Computed values

Q: What does r²SCAN give for Ba1 La1 Rh4 (F4̄3m)?
A: The r2SCAN resistivity of a square wire of width 8 nm at 300 K, including any spin-orbit correction is 55.6 micro-ohm cm, the Drude momentum relaxation time of electrons at 300 K in r2SCAN, with any spin-orbit coupling correction included is 7.9 fs, the ρ_ph(77 K) from Ziman's formula (r2SCAN, with any SOC correction) is 7.16 micro-ohm cm, the Drude plasma frequency calculated with r2SCAN is 4.09 eV, the temperature coefficient of the phonon-limited resistivity at 300 K (r2SCAN, with any spin-orbit correction) is 0.348 % per K and the ratio of worst-direction to best-direction resistivity in r2SCAN, after any SOC correction is 1.00.

Q: What does r²SCAN give for inverse perovskite Pr₃InN?
A: The r2SCAN resistivity of a square wire of width 8 nm at 300 K, including any spin-orbit correction is 55.1 micro-ohm cm, the Drude momentum relaxation time of electrons at 300 K in r2SCAN, with any spin-orbit coupling correction included is 14.7 fs, the ρ_ph(77 K) from Ziman's formula (r2SCAN, with any SOC correction) is 5.53 micro-ohm cm, the unscreened free-carrier plasma energy (r2SCAN meta-GGA, any SOC correction included) is 3.18 eV, the temperature coefficient of the phonon-limited resistivity at 300 K is 0.372 % per K and the ratio of worst-direction to best-direction resistivity in r2SCAN, after any SOC correction is 1.00.

Task: estimate the r²SCAN result for LaYPd4 (Cmcm).
Answer: r2SCAN resistivity of a square wire of width 8 nm at 300 K, including any spin-orbit correction 37.7 micro-ohm cm, Drude momentum relaxation time of electrons at 300 K in r2SCAN, with any spin-orbit coupling correction included 27.8 fs, ρ_ph(77 K) from Ziman's formula (r2SCAN, with any SOC correction) 3.99 micro-ohm cm, unscreened free-carrier plasma energy (r2SCAN meta-GGA, any SOC correction included) 2.94 eV, temperature coefficient of the phonon-limited resistivity at 300 K (r2SCAN, with any spin-orbit correction) 0.348 % per K and electrical resistivity anisotropy ratio (max/min) 1.61

Q: What does r²SCAN give for As2 S1 Y3 (Immm)?
A: The r2SCAN resistivity of a square wire of width 8 nm at 300 K, including any spin-orbit correction is 32.3 micro-ohm cm, the Drude momentum relaxation time of electrons at 300 K in r2SCAN, with any spin-orbit coupling correction included is 15.6 fs, the resistivity due to phonon scattering at 77 K, calculated with Ziman's formula is 2.20 micro-ohm cm, the unscreened free-carrier plasma energy (r2SCAN meta-GGA, any SOC correction included) is 4.32 eV, the temperature coefficient of the phonon-limited resistivity at 300 K (r2SCAN, with any spin-orbit correction) is 0.371 % per K and the ratio of worst-direction to best-direction resistivity in r2SCAN, after any SOC correction is 1.06.

Task: estimate the r²SCAN result for Ba1 Ge1 Pd1 (P2₁3).
Answer: r2SCAN resistivity of a square wire of width 8 nm at 300 K, including any spin-orbit correction 99.8 micro-ohm cm, Drude relaxation time at 300 K 22.0 fs, ρ_ph(77 K) from Ziman's formula (r2SCAN, with any SOC correction) 9.35 micro-ohm cm, Drude plasma frequency calculated with r2SCAN 2.14 eV, temperature coefficient of the phonon-limited resistivity at 300 K (r2SCAN, with any spin-orbit correction) 0.350 % per K and ratio of worst-direction to best-direction resistivity in r2SCAN, after any SOC correction 1.00

Q: What does r²SCAN give for Ge1 N2 Ti4 (Cmcm)?
A: The r2SCAN resistivity of a square wire of width 8 nm at 300 K, including any spin-orbit correction is 37.5 micro-ohm cm, the Drude momentum relaxation time of electrons at 300 K in r2SCAN, with any spin-orbit coupling correction included is 13.1 fs, the ρ_ph(77 K) from Ziman's formula (r2SCAN, with any SOC correction) is 3.46 micro-ohm cm, the unscreened free-carrier plasma energy (r2SCAN meta-GGA, any SOC correction included) is 2.93 eV, the temperature coefficient of the phonon-limited resistivity at 300 K (r2SCAN, with any spin-orbit correction) is 0.431 % per K and the ratio of worst-direction to best-direction resistivity in r2SCAN, after any SOC correction is 2.95.

Q: What does r²SCAN give for Sc5 Se5 Si1 (Cm) (spin-orbit: if heavy)?
A: The r2SCAN resistivity of a square wire of width 8 nm at 300 K, including any spin-orbit correction is 70.1 micro-ohm cm.

Q: What does r²SCAN give for Ga2 Ni3 Sr1 (P6/mmm)?
A: The r2SCAN resistivity of a square wire of width 8 nm at 300 K, including any spin-orbit correction is 9.9 micro-ohm cm, the Drude momentum relaxation time of electrons at 300 K in r2SCAN, with any spin-orbit coupling correction included is 19.2 fs, the ρ_ph(77 K) from Ziman's formula (r2SCAN, with any SOC correction) is 2.28 micro-ohm cm, the unscreened free-carrier plasma energy (r2SCAN meta-GGA, any SOC correction included) is 4.46 eV, the temperature coefficient of the phonon-limited resistivity at 300 K (r2SCAN, with any spin-orbit correction) is 0.354 % per K and the ratio of worst-direction to best-direction resistivity in r2SCAN, after any SOC correction is 7.38.

Task: estimate the r²SCAN result for Mo13 Nb3 (R3̄m) (spin-orbit: if heavy).
Answer: r2SCAN resistivity of a square wire of width 8 nm at 300 K, including any spin-orbit correction 12.8 micro-ohm cm

Task: estimate the r²SCAN result for Cd11 Sr3 (Immm).
Answer: r2SCAN resistivity of a square wire of width 8 nm at 300 K, including any spin-orbit correction 40.7 micro-ohm cm, Drude relaxation time at 300 K 8.9 fs, ρ_ph(77 K) from Ziman's formula (r2SCAN, with any SOC correction) 7.48 micro-ohm cm, Drude plasma frequency calculated with r2SCAN 4.06 eV, temperature coefficient of the phonon-limited resistivity at 300 K (r2SCAN, with any spin-orbit correction) 0.340 % per K and ratio of worst-direction to best-direction resistivity in r2SCAN, after any SOC correction 1.61

Task: estimate the r²SCAN result for C1 N1 Ti4 (P2₁/c).
Answer: r2SCAN resistivity of a square wire of width 8 nm at 300 K, including any spin-orbit correction 44.9 micro-ohm cm, Drude momentum relaxation time of electrons at 300 K in r2SCAN, with any spin-orbit coupling correction included 13.5 fs, resistivity due to phonon scattering at 77 K, calculated with Ziman's formula 2.08 micro-ohm cm, unscreened free-carrier plasma energy (r2SCAN meta-GGA, any SOC correction included) 3.50 eV, temperature coefficient of the phonon-limited resistivity at 300 K (r2SCAN, with any spin-orbit correction) 0.439 % per K and ratio of worst-direction to best-direction resistivity in r2SCAN, after any SOC correction 1.33

Q: What does r²SCAN give for Y1 Zn5 (P6/mmm)?
A: The r2SCAN resistivity of a square wire of width 8 nm at 300 K, including any spin-orbit correction is 21.5 micro-ohm cm, the Drude momentum relaxation time of electrons at 300 K in r2SCAN, with any spin-orbit coupling correction included is 10.6 fs, the ρ_ph(77 K) from Ziman's formula (r2SCAN, with any SOC correction) is 3.00 micro-ohm cm, the unscreened free-carrier plasma energy (r2SCAN meta-GGA, any SOC correction included) is 5.37 eV, the temperature coefficient of the phonon-limited resistivity at 300 K (r2SCAN, with any spin-orbit correction) is 0.351 % per K and the electrical resistivity anisotropy ratio (max/min) is 1.58.

Q: What does r²SCAN give for P1 V1 Zr1 (Pnma)?
A: The r2SCAN resistivity of a square wire of width 8 nm at 300 K, including any spin-orbit correction is 65.9 micro-ohm cm, the Drude momentum relaxation time of electrons at 300 K in r2SCAN, with any spin-orbit coupling correction included is 15.3 fs, the ρ_ph(77 K) from Ziman's formula (r2SCAN, with any SOC correction) is 3.77 micro-ohm cm, the unscreened free-carrier plasma energy (r2SCAN meta-GGA, any SOC correction included) is 2.73 eV, the temperature coefficient of the phonon-limited resistivity at 300 K (r2SCAN, with any spin-orbit correction) is 0.403 % per K and the ratio of worst-direction to best-direction resistivity in r2SCAN, after any SOC correction is 1.22.

Q: What does r²SCAN give for N4 Sc3 Zr1 (Cmmm)?
A: The r2SCAN resistivity of a square wire of width 8 nm at 300 K, including any spin-orbit correction is 25.9 micro-ohm cm, the Drude momentum relaxation time of electrons at 300 K in r2SCAN, with any spin-orbit coupling correction included is 17.1 fs, the ρ_ph(77 K) from Ziman's formula (r2SCAN, with any SOC correction) is 0.39 micro-ohm cm, the unscreened free-carrier plasma energy (r2SCAN meta-GGA, any SOC correction included) is 5.07 eV, the temperature coefficient of the phonon-limited resistivity at 300 K (r2SCAN, with any spin-orbit correction) is 0.524 % per K and the electrical resistivity anisotropy ratio (max/min) is 1.01.

Q: What does r²SCAN give for beta-MoGe2 (I4/mmm)?
A: The r2SCAN resistivity of a square wire of width 8 nm at 300 K, including any spin-orbit correction is 38.8 micro-ohm cm, the Drude momentum relaxation time of electrons at 300 K in r2SCAN, with any spin-orbit coupling correction included is 38.6 fs, the resistivity due to phonon scattering at 77 K, calculated with Ziman's formula is 2.87 micro-ohm cm, the unscreened free-carrier plasma energy (r2SCAN meta-GGA, any SOC correction included) is 2.16 eV, the temperature coefficient of the phonon-limited resistivity at 300 K (r2SCAN, with any spin-orbit correction) is 0.384 % per K and the ratio of worst-direction to best-direction resistivity in r2SCAN, after any SOC correction is 1.66.

Task: estimate the r²SCAN result for La1 Si4 Sr2 (Immm).
Answer: r2SCAN resistivity of a square wire of width 8 nm at 300 K, including any spin-orbit correction 54.8 micro-ohm cm, Drude momentum relaxation time of electrons at 300 K in r2SCAN, with any spin-orbit coupling correction included 6.9 fs, ρ_ph(77 K) from Ziman's formula (r2SCAN, with any SOC correction) 10.91 micro-ohm cm, Drude plasma frequency calculated with r2SCAN 3.23 eV, temperature coefficient of the phonon-limited resistivity at 300 K (r2SCAN, with any spin-orbit correction) 0.367 % per K and ratio of worst-direction to best-direction resistivity in r2SCAN, after any SOC correction 2.80